First-principles data

Ga3Al3P5As (space group P3m1); LDA; calculated direct band gap 1.384 eV
AgScTe₂ (space group R3m, #160); HSE06+D3; calculated direct band gap 1.830 eV; ΔE (vs. P3̄m1 phase) -5.84 meV/atom
Hf₂Lu₂O₇ (space group C2/m, #12); HSE06; calculated direct band gap 5.992 eV
Al4SnSiTe2 (space group I-4); DD-RSH-CAM; calculated direct band gap 1.516 eV
MoSSe (space group P3m1); TASK; calculated direct band gap 1.213 eV
Al₂As₃Ga (space group I4̄m2, #119), at 1 GPa; HSE06; calculated direct band gap 2.170 eV
Mg₄O₈SiSn (space group I4̄, #82); HSE06; calculated direct band gap 4.697 eV
AlGa₂Sb₃ (space group I4̄m2, #119), +1.2% uniaxial strain parallel to [100]; OFR2; calculated direct band gap 0.556 eV
CdHg₃S₅Zn (space group R3m, #160), at 1.5 GPa; GW (G0W0 from r²SCAN); calculated direct band gap 0.766 eV
AlGaIn₂P₂Sb₂ (space group Cm, #8), (010) in-plane biaxial strain of -2.4%; TPSSh; calculated direct band gap 1.245 eV
hexagonal La₂O₃; DSH; calculated direct band gap 6.494 eV; vs experiment: La2O3 (C-form, Ia-3): optical gap = 5.6 eV (film, onset of strong absorption, UV absorption edge)
GeK₂MgSe₄ (space group I4̄2m, #121), (110) in-plane biaxial strain of +3.6%; HSE06; calculated direct band gap 2.950 eV